PBE0-D3(BJ)//ωB97X-D3(BJ) predicts that the gas-phase dissociative ionization e⁻ + TaF(NH2) → Ta(NH2) + F⁺ + 2 e⁻ (remark: not checked against measurements; a ground state's spin is unsure) has a 0 K thermochemical threshold energy of 23.87 eV.